DFT results

Q: What does DFT-r2SCAN give for Sr4In2Au6Sn7Ge [I-42m, No. 121] (remark: doubtful: the cell and its end members may not have kept one structure)?
A: The energy relative to the composition-weighted average of Sr2InAu3Sn4 and Sr2InAu3Ge4 in their P-4m2 forms is 9.973 meV/atom.